Simulation summary

| Compound | Case | Theory | Remark | IIR per cell (E ⊥ surface) [km/mol] |
|---|---|---|---|---|
| α-cristobalite SiO2(101) surface with 4.9 NH2/nm² | band of the N-C stretch of CH3 bonded to N (mixed with the N-C stretch of CH2 bonded to C and N; C-C stretch of CH3 bonded to C; the higher in wavenumber of 2 such; one mode per cell) at the reacting site after the step N-H* + Hf(NEtMe)4 → N-Hf(NEtMe)3* + HNEtMe, 1.6 nm² cell | rev-vdW-DF2 | not checked against measurements; one of several forms of this termination; the product may have lower forms | 4.9 |
| (2×1) reconstruction of clean Si(001) | band of the C-H stretch of CH bonded to three Si (one mode per cell) at the reacting site after the step AsH3(g) → AsH2* + H* (at the two atoms of one dimer (bare Si and bare C)), 2.4 nm² cell | DFT (PBEsol) | not checked against measurements; the product may have lower forms | 0.2 |
| β-Si3N4(0001) with 6.0 NH2/nm² and 6.0 NH/nm² | band of the twist of CH2 bonded to C and N (the higher in wavenumber of 2 such; one mode per cell) at the reacting site before the step N-Hf(NH2)(NEtMe)2* + NH3 → N-Hf(NH2)2(NEtMe)* + HNEtMe (earlier: Hf(NEtMe)4 binds at N-H and loses NEtMe as HNEtMe, then NH3 replaces the grafted group's NEtMe with NH2, releasing HNEtMe), 1.5 nm² cell | rev-vdW-DF2 | not checked against measurements | 5.2 |